{"compound": "amorphous InGaZnO_x (In/Ga/Zn molar ratio 5/1/3)", "system": "In atom (with a share of the trapped electrons; neighbours O at 2.16, 2.20, 2.28 and 2.30 Å; nearest metal Zn at 2.80 Å; 1.94 Å from the defect) at an O vacancy (charge 0; the missing O was bonded to 2 In and 2 Zn; nearest metals Zn at 1.5 Å, In at 1.9 Å, In at 2.0 Å, Zn at 2.9 Å and Zn at 3.5 Å)", "method": "r2SCAN ΔSCF", "remark": "not checked against measurements; a learned potential made the glass; the structure isn't a minimum in HSE06", "indium 3d core-level binding energy minus its mean value in the film without defects [eV]": -0.14}
{"compound": "amorphous InGaZnO_x (In/Ga/Zn molar ratio 4/1/1)", "system": "In atom (with a share of the trapped electrons; neighbours O at 2.14, 2.15, 2.19 and 2.23 Å; nearest metal In at 2.87 Å; 2.23 Å from the defect) at an O vacancy (charge 0; the missing O was bonded to 3 In and 1 Zn; nearest metals In at 1.9 Å, In at 2.2 Å, Zn at 2.5 Å, In at 2.6 Å and Ga at 3.2 Å)", "method": "HSE06 ΔSCF on r2SCAN geometries", "remark": "not checked against measurements; a learned potential made the glass", "indium 3d core-level binding energy minus its mean value in the film without defects [eV]": -0.44}
{"compound": "amorphous In-Ga-Zn oxide (In:Ga:Zn = 1:1:4)", "system": "In atom (with a share of the trapped electrons; neighbours O at 2.04, 2.10 and 2.30 Å; nearest metal Zn at 2.73 Å; 1.82 Å from the defect) at an O vacancy holding one H (charge -1; as H on metal; the missing O was bonded to 1 In and 2 Zn; nearest metals Zn at 1.6 Å, Zn at 1.8 Å, In at 1.8 Å, In at 2.8 Å and Zn at 2.8 Å)", "method": "HSE06 ΔSCF on r2SCAN geometries", "remark": "not checked against measurements; a learned potential made the glass; metals trap two of the electrons, and in HSE06 such forms are almost never as stable as charge +1; without the cell's charged background, about 0.2 eV higher per unit of positive charge", "indium 3d core-level binding energy minus its mean value in the film without defects [eV]": -0.24}
{"compound": "a-InGaZnO₄", "system": "In atom (neighbours O at 2.09, 2.15, 2.18, 2.20, 2.23 and 2.30 Å; nearest metal Ga at 3.01 Å; 2.77 Å from the defect) at interstitial H (charge +1; as a hydroxyl; nearest metals Ga at 2.5 Å, Ga at 2.5 Å, In at 2.8 Å, In at 2.8 Å and Ga at 3.2 Å)", "method": "LAK ΔSCF on r2SCAN geometries", "remark": "not checked against measurements; a learned potential made the glass; includes a lasting rearrangement of the glass; without the cell's charged background, about 0.2 eV higher per unit of positive charge", "indium 3d core-level binding energy minus its mean value in the film without defects [eV]": -0.14}